Computed values

[rev-vdW-DF2] AlN(0001) with 0.75 ML NH2 and 0.25 ML NH3 on the top-layer Al atoms, band of the rock of NH2 bonded to Al (the 3rd highest in wavenumber of 3 such; 2 modes per cell), simulation cell of 1.0 nm² (remark: the slab has an unscreened polarization field): intensity-weighted band center in the harmonic approximation = 717 1/cm
[DD-RSH-CAM] B-niobium pentoxide (space group No. 15), Cr-for-Nb substitution (Cr_Nb) (remark: less sure for a partly filled d or f shell; this method missed its lab check): (0/+) level relative to the valence band maximum = 0.53 eV, (0/+) level's depth below the conduction band minimum = 4.44 eV, (-/0) level relative to the valence band maximum = 1.19 eV, (-/0) level's depth below the conduction band minimum = 3.78 eV, (2-/-) level relative to the valence band maximum = 2.35 eV, (2-/-) level's depth below the conduction band minimum = 2.61 eV
[r²SCAN] monoclinic zirconia (space group No. 14), native Zr interstitial (Zr_i), charge state +2 (remark: such values missed their lab check, which had only other elements): initial-state Zr 3d BE shift vs. pristine bulk (one atom, 3.3 Å from defect center) = 0.41 eV, initial-state Zr 3d BE shift vs. pristine bulk (one atom, 4.3 Å from defect center) = 0.46 eV
[harmonic transition-state theory on r2SCAN+rVV10//rev-vdW-DF2] the reaction NH2N* → NHN* + H* on Mo(321) (remark: the same calculation in rev-vdW-DF2 missed its lab check on barriers): log10 of the rate constant of the forward reaction in s⁻¹ at 200 °C = 2.9, log10 of the rate constant of the forward reaction in s⁻¹ at 300 °C = 4.7, log10 of the rate constant of the forward reaction in s⁻¹ at 400 °C = 6.0, log10 of the reverse rate constant in s⁻¹ at 300 °C, per site at unit coverages = -2.1
[ωB97X-D3(BJ)] gaseous WCl3(NH2)⁻, quartet, anion of: amidotrichlorotungsten: maximum Cl–W–N valence angle = 141 degrees
[HSE06 ΔSCF on r2SCAN geometries] In-Ga-Zn oxide (amorphous, 1:1:2 metal atomic ratio), nearest metal to an H on metal at an O vacancy holding one H (charge -1; with two electrons trapped on metals) (remark: not checked against measurements; a learned potential made the glass; without the cell's charged background, about 0.2 eV higher per unit of positive charge; most sites may ionize in a larger cell; most sites include a lasting rearrangement of the glass; most sites are probably less stable than at charge +1): mean Zn 2p core-level binding-energy shift over 7 Zn sites (relative to the Zn mean in the defect-free film) = 0.19 eV, lowest Zn 2p binding energy shift among 7 Zn sites with respect to the Zn average in the defect-free film = -0.23 eV, XPS binding-energy shift of Zn 2p from the zinc average in the defect-free film (highest value among 7 sites where the probed atom is Zn) = 0.51 eV
[HSE06] monoclinic hafnium oxide, K at an interstitial site (K_i) (remark: the carriers may be the host's own; a lower state may be missing; the host's gap may be too narrow; this method missed its lab check): (0/+) level relative to the valence band maximum = 5.24 eV, (0/+) level's depth below the conduction band minimum = 0.44 eV
[HISS] H_O (one H on an O site) in amorphous In-Ga-Zn oxide with In:Ga:Zn = 1:1:4, average over sites (remark: a learned potential made the glass; not checked against measurements; some of its traps are shallow in r2SCAN, and may ionise in a larger cell): (-/+) level's depth below the conduction band minimum = -0.43 eV, (+1/-1) charge transition level below the conduction band minimum, after any downhill hop in each charge state = -0.47 eV
[B2GP-PLYP-D3(BJ)//ωB97X-D3(BJ)] the gas-phase dissociation WO2(NMe2) → WO(NMe2) + O (remark: not checked against measurements): energy required to break the bond at T = 0 K = 7.73 eV
[HSE06-D3(BJ)//r2SCAN+rVV10 with a CCSD(T) cluster correction] Si(110) with one H bonded to every outermost Si atom, etch step I(g) → I (on its neighbour Si), with the surface's Si-Si parted (the first reaction of I• near the Si-Si chain bond of (*Si)(*SiH)2SiI), cell area 1.25 nm² (remark: this method missed its lab check on barriers; a barrierless path may exist; another bond may react more easily; semilocal DFT tends to lower or remove radicals' barriers; without the halogen atom's spin-orbit coupling): apparent activation barrier relative to the separated reactants = 0.02 eV
[LAK on r2SCAN geometries] low-density a-InGaZnO4 (ρ = 5.53 g/cm³), Zn atom (bonded to 5 O; 3.82 Å from the defect) at an O vacancy (charge 0; the missing O was bonded to 2 In and 1 Ga; nearest metals In at 1.5 Å, Ga at 1.7 Å, In at 2.5 Å, Zn at 3.2 Å and In at 3.5 Å) (remark: such values missed their lab check; a learned potential made the glass): QCC C_Q for Zn-67 = 23.1 MHz
[rev-vdW-DF2//r2SCAN+rVV10] Si2Cl6 on beta-Si3N4 (0001) having 6.0 OH/nm² plus 6.0 NH/nm², associative (non-dissociative) adsorption at 0.67 nm⁻² (remark: not checked against measurements; partly dissociated, with a bond stretched by over 18%; the surface is metastable, as it has a lower form; a bond of the surface opens): adsorption energy E_ads (negative = exothermic) = -0.72 eV
[HSE06] polar orthorhombic (Pca21) HfO2 with Eu on 12.5% of the cation sites and compensating vacancies on 3.12% of the O sites, stress-free, one quasi-random Hf28Eu4O62 cell, single domain, axis 1 the long one and 3 along the polarization as counted from fluorite (remark: not checked against measurements): piezoelectric strain constant d33 = -1.0 pm/V, piezoelectric strain constant d31 = -0.8 pm/V, piezoelectric strain constant d32 = -2.1 pm/V, piezoelectric strain constant d15 = 0.8 pm/V, piezoelectric strain constant d24 = 7.1 pm/V, d33,f (clamped film, along c) = -1.87 pm/V
[scalar-relativistic CCSD(T)] isolated neutral Ga–Ga atom pair, ΔE = E_pair − ΣE_atom, lowest electronic state identified (remark: not checked against measurements): energy relative to the separated atoms at R = 0.7 Å = 484.8 eV, energy relative to the separated atoms at R = 0.8 Å = 292.5 eV, energy relative to the separated atoms at R = 0.9 Å = 171.8 eV, energy relative to the separated atoms at R = 1 Å = 102.2 eV, energy relative to the separated atoms at R = 1.1 Å = 62.62 eV, energy relative to the separated atoms at R = 1.2 Å = 39.35 eV
[r2SCAN+rVV10//rev-vdW-DF2] the reaction CN* → C* + N* on Al/Ni-terminated NiAl(110) precovered with 10.7 O per nm², 0.94 nm² cell (remark: not checked against measurements; the surface itself rearranges): ΔE_rxn (species adsorbed separately) = 0.03 eV
[harmonic transition-state theory on r2SCAN+rVV10//rev-vdW-DF2] the reaction dmap* + NH3* → Hdmap* + NH2* on Ni(111), Hdmap: 1-dimethylamino-2-propanol, dmap: 1-dimethylamino-2-propoxide (remark: the same calculation in rev-vdW-DF2 missed its lab check on barriers): common logarithm of the rate constant of the forward reaction in s⁻¹ per site, at 200 °C and unit coverages = -1.1, common logarithm of the rate constant of the forward reaction in s⁻¹ per site, at 300 °C and unit coverages = 1.1, common logarithm of the rate constant of the forward reaction in s⁻¹ per site, at 400 °C and unit coverages = 2.7, log10 of the reverse rate constant in s⁻¹ at 300 °C, per site at unit coverages = 10.9
[B2GP-PLYP-D3(BJ)//ωB97X-D3(BJ)] gas-phase ion-pair formation e⁻ + TaF5(py) → TaF4(py)⁺ + F⁻ + e⁻, py: pyridine (remark: not checked against measurements): thermodynamic threshold energy at 0 K = 8.94 eV
[PBEsol + Boltzmann transport] Si-terminated fluorite NiSi2(100) with a flat, clean surface, primitive surface cell (remark: the same calculation in r2SCAN missed its lab check on pure metals): drift-momentum loss fraction 1 − p on electron scattering (specular = 0) = 0.142, dρ/d(1/t) per surface in the thick-film limit = 2.67 μΩ cm nm, pre-relaxation diffuseness 1 - p of electron scattering (0 if perfectly specular) = 0.095, dρ/d(1/t) per surface in the thick-film limit for specularity parameter p = 0 = 18.72 μΩ cm nm
[scalar-relativistic CCSD(T)] isolated system of one neutral iodine atom and one neutral cesium atom, lowest electronic state found, classical scattering, repulsive part of the potential, vs. center-of-mass energy (remark: not checked against measurements): cross section for momentum transfer at an energy of 100 eV = 6.83 Å², cross section for momentum transfer at an energy of 300 eV = 4.11 Å²
[RPBE] fcc lithium: lattice parameter a = 4.382 Å; vs measured: a = 4.379 Å (β, fcc, low-temperature form)
[PBE0-D3(BJ)//ωB97M-V] the gas-phase reaction cyclo[C(CH3)(SiH3)CHCHCHCH] → cyclo[CH(CH3)CHCHCHCH] + SiH2 (remark: the same calculation in ωB97M-V missed its lab check on main-group barriers): activation enthalpy ΔH‡ at 298 K, one step = 264.9 kJ mol⁻¹
[HSE06 on r2SCAN+rVV10 geometries] wurtzite-type AlN with lutetium substituted on 8.33% of the cation sites, Al44Lu4N48 SQS (one configuration), (0001) film strained biaxially by -3%, homogeneous +P to -P or reverse switching through the layered hexagonal structure: calculated bandgap (at the transition state) = 4.21 eV
[ωB97M-V//ωB97X-D3(BJ)] the gas-phase dissociative ionization e⁻ + Ta(SiMe3)Cl4 → TaCl4 + SiMe3⁺ + 2 e⁻ (remark: not checked against measurements): thermodynamic threshold energy at 0 K = 8.14 eV
[r²SCAN] titanium monosilicide (space group No. 62), neutral Si vacancy (V_Si), with pure silicon as the reservoir for the removed atom (remark: not checked against measurements): ΔE_f = 2.84 eV